Simulation summary

When BaSrHfSnO6 (I-4) is calculated with DFT-PBE (remark: doubtful), the reciprocal of the direction-averaged inverse hole effective mass is 1.935 m₀.
When Cs2PbHgBr6 (P4/mmm) (at 3 GPa) is calculated with SevenNet-0 (machine-learned potential), the average volume per atom is 35.9 Å^3/atom.